Simulation summary

ordered BaGe₁.₅Sn₀.₅ [Pmm2] was studied in rSCAN, where its theoretical band gap Eg equals 0.00 eV.